Calculated properties

| formula | space group | system | method | remark | result |
|---|---|---|---|---|---|
| TiPt2S2Se4 | P-3m1, No. 164 | - | N12-SX | doubtful: the average over energy may be far from the value at the Fermi level itself, and can even change the other way | density of states within about 0.4 eV of the Fermi energy 0.186 states/eV per atom |
| BaMnAl3 | Pm-3m, No. 221 | - | HSE | doubtful | density of states within about 0.4 eV of the Fermi energy 0.272 states/eV per atom |
| WFeCo2 | P4/mmm, No. 123 | titanium on the tungsten site (TiW), 1-in-8 replacement | optB88-vdW | - | density of states within about 0.4 eV of the Fermi energy 1.037 states/eV per atom |
| NbTi5Si6 | Immm | neutral Si vacancy (site 1 of 3), 24-atom cell | GAM | - | density of states within about 0.4 eV of the Fermi energy 0.706 states/eV per atom |
| RuNiCu | P3m1, No. 156 | neutral vacancy on the nickel sublattice (VNi), 27-atom simulation cell | GGA-PBEsol | - | density of states within about 0.4 eV of the Fermi energy 1.213 states/eV per atom |
| Sc3SbSe2 | C2/c, No. 15 | tellurium on the selenium site (TeSe) (site 1 of 2), 1-in-12 replacement | r²SCAN | - | density of states within about 0.4 eV of the Fermi energy 0.553 states/eV per atom |
| Mg2Pt5AsP | P4mm, No. 99 | - | HSE | - | density of states within about 0.4 eV of the Fermi energy 0.201 states/eV per atom |
| CuAu2Te4 | C2/m, No. 12 | selenium on the tellurium site (SeTe) (7-fold site), 1-in-16 replacement | r²SCAN | - | density of states within about 0.4 eV of the Fermi energy 0.463 states/eV per atom |
| SrPdRhGe2 | P4/nmm, No. 129 | neutral vacancy on the rhodium sublattice (VRh), 30-atom simulation cell | vdW-DF3-opt2 | - | density of states within about 0.4 eV of the Fermi energy 0.500 states/eV per atom |
| L12 TiPt3 | - | lithium on the platinum site (LiPt), 1-in-24 replacement | r²SCAN | - | density of states within about 0.4 eV of the Fermi energy 0.758 states/eV per atom |
| anti-ThCr2Si2-type La2BiO2 | - | lutetium on the bismuth site (LuBi), 1-in-5 replacement | r²SCAN+SOC | doubtful: a missing or small moment may come from starting with too little spin, or none | density of states within about 0.4 eV of the Fermi energy 0.175 states/eV per atom |
| PtAuAgZn | P4mm, No. 99 | manganese on the platinum site (MnPt), 1-in-8 replacement | r²SCAN+rVV10 | - | density of states within about 0.4 eV of the Fermi energy 0.284 states/eV per atom; spin polarization near EF -5.96 %; net spin magnetic moment per cell 4.345 μ_B; maximum site-projected spin moment 4.219 μ_B |